GaN(0001) with adsorbed H, neutral C atom on N's site, H on three top atoms in four, 1.05 nm² cell | HSE06-D3(BJ)//r2SCAN+rVV10 (remark: r2SCAN+rVV10 missed its lab check; the polar slab has an unscreened field) | segregation energy from the sixth atomic layer to the second atomic layer (negative if favourable) -0.37 eV | segregation energy from the sixth atomic layer to the fourth atomic layer (negative if favourable) -0.11 eV